Task: estimate the PBEsol result for BaO6PbZr2 (P4/mmm) (-1.6% strain applied along the [001] axis) (remark: doubtful).
Answer: orientationally averaged effective hole mass (harmonic average) 1.513 m₀

Q: What does PBEsol give for GeO4Sn (P321) (external pressure of 1 GPa)?
A: The orientationally averaged effective hole mass (harmonic average) is 1.515 m₀.

Task: estimate the PBEsol result for AlGaO6Sc2 (R3).
Answer: orientationally averaged effective hole mass (harmonic average) 1.584 m₀

Q: What does PBE give for HfO6Pb2Ti (Amm2) (external pressure of 1.5 GPa)?
A: The orientationally averaged effective hole mass (harmonic average) is 0.533 m₀.

Q: What does RPBE give for Cd3MgS2Se2 (P3m1)?
A: The orientationally averaged effective hole mass (harmonic average) is 0.419 m₀, the Hill shear modulus is 14.78 GPa, the VRH-averaged elastic modulus E is 40.14 GPa, the stiffness matrix element C11 is 68.44 GPa and the stiffness matrix element C12 is 40.40 GPa.

Task: estimate the SCAN result for a 2D slab of SSe3W2 (uniaxial ΔL/L0 = +3% along the in-plane direction orthogonal to a shortest lattice vector).
Answer: orientationally averaged effective hole mass (harmonic average) 0.377 m₀, E_strained − E_unstrained 10.42 meV/atom and σ2D (uniaxial, tensile positive) 3.614 N/m

Q: What does LDA give for Ge3O8Sn3Zn2 (P4mm)?
A: The orientationally averaged effective hole mass (harmonic average) is 1.528 m₀.

Q: What does PBE give for CuAu-ordered AlAs2In?
A: The orientationally averaged effective hole mass (harmonic average) is 0.122 m₀.

Task: estimate the rVV10 result for α-beryllium chloride (Ibam) ((100) in-plane biaxial strain of +2%).
Answer: orientationally averaged effective hole mass (harmonic average) 2.781 m₀, E_strained − E_unstrained 2.476 meV/atom and mean in-plane normal stress in the tension-positive convention 0.898 GPa

Q: What does r²SCAN give for Na2TaNbO6 (R3) (+2% biaxial strain in the (0001) plane) (remark: doubtful)?
A: The orientationally averaged effective hole mass (harmonic average) is 3.434 m₀.

Task: estimate the rev-vdW-DF2 result for InO4ScZn (R3m) (external pressure of 4 GPa).
Answer: orientationally averaged effective hole mass (harmonic average) 1.801 m₀

Q: What does rev-vdW-DF2 give for Cd3ZnTe4 (P3m1)?
A: The orientationally averaged effective hole mass (harmonic average) is 0.125 m₀, the Hill shear modulus is 13.84 GPa, the VRH-averaged elastic modulus E is 37.11 GPa, the stiffness matrix element C11 is 57.58 GPa and the stiffness matrix element C12 is 31.17 GPa.